DFT (r2SCAN) predicts that Bi7Ti4TaO21 (space group C2) has a field gradient Vzz (Ta) of 9.35 ×10²¹ V/m², a field gradient's asymmetry (Ta) of 0.31, a quadrupole coupling size (Ta) of 717 MHz and a highest NQR line (Ta) of 152 MHz.
DFT (r2SCAN) gives AgIn₂S₃Cl (space group R3̄m, no. 166) a mean Bader basin volume (Ag) of 21.8 Å³, a mean Bader basin volume (In) of 15.5 Å³, a mean Bader basin volume (S) of 27.0 Å³ and a mean Bader basin volume (Cl) of 29.3 Å³.
DFT (r2SCAN) predicts that CsSrNbO4 (space group P21/m) has a calculated least direct gap of 4.81 eV.
DFT (r2SCAN) predicts that CuAu₄Zn₂Al intermetallic (space group R3̄m, no. 166) has a resistivity times mean free path along worst axis of 11.0 ×10⁻¹⁶ Ω m².